compound; system; theory; remark; quadrupole coupling C_Q of ¹¹⁵In [MHz]; field-gradient asymmetry η
low-density a-InGaZnO4 (ρ = 5.53 g/cm³); "In atom (with a share of the trapped electrons; neighbours O at 2.13, 2.25, 2.29 and 2.64 Å; nearest metal In at 2.85 Å; 1.93 Å from the defect) at an O vacancy holding one H (charge -1; as H on metal; the missing O was bonded to 2 In and 1 Ga; nearest metals In at 1.9 Å, Ga at 1.9 Å, In at 2.1 Å, Zn at 3.9 Å and Zn at 3.9 Å)"; r²SCAN; "such values missed their lab check, which had only other elements; a learned potential made the glass; metals trap two of the electrons, and in HSE06 such forms are almost never as stable as charge +1"; 335; 0.72